{"compound": "α-MoO3", "system": "2D slab, 2 layers", "method": "LDA", "directional harmonic mean hole mass ⟨1/m_h*⟩⁻¹ [mₑ]": 1.135}
{"compound": "Al2Na2K4As3P", "space_group": "Cm", "method": "PBE", "remark": "doubtful", "directional harmonic mean hole mass ⟨1/m_h*⟩⁻¹ [mₑ]": 2.722}